## indium chloride (In₅Cl₉) [R3̄c], +2.4% biaxial strain in the (0001) plane
PBEsol results
lattice strain perpendicular to the (0001) planes: -0.891 %

## AlB₂As₃ [P3m1], -0.8% biaxial strain in the (0001) plane
rVV10 results
lattice strain perpendicular to the (0001) planes: 0.244 %

## tungsten niobium oxide (WNbO₄) [P6̄m2], -1% biaxial strain in the (0001) plane
PBE+D3(BJ) results
lattice strain perpendicular to the (0001) planes: 0.422 %

## Y3Ni13B2 [P6/mmm], +0.5% biaxial strain in the (0001) plane
PBEsol results
lattice strain perpendicular to the (0001) planes: -0.347 %